* monoclinic PbSnS2 (No. 14), 2D slab, 1L nanosheet: hybrid DFT (HSE06) electron affinity (EA) 2.56 eV